First-principles data

According to DFT (LDA), Ru_{Pt} in fluorite-type PtIn2 (1 in 8) has a near-Fermi-level density of states (DOS, window half-width ≈ 0.4 eV) of 0.435 states/eV per atom.

According to DFT-HSE06, zinc-blende GaP has a calculated max. energy gap near E_F of 2.270 eV and a calculated ε(lowest unoccupied) − ε(highest occupied) of 2.270 eV. Experiment gives it a band gap of 2.26 eV (approximate).

According to DFT-PBEsol, Zn substituting for Mn in YMnGe (space group Pnma) (1 in 8) has an a-axis length of 6.940 Å, a lattice parameter b of 4.079 Å, a cell parameter along the c axis of 7.857 Å, a mean distance between the dopant and its 4 nearest neighbours of 2.648 Å and an atomic volume change ΔΩ/Ω_0 of 0.403 %.

At the PET-OMat-S (machine-learned potential) level, Zr_{Ta} in TaAu5 (space group #38) (1 in 6) shows a ΔE_sub of -1.42 eV.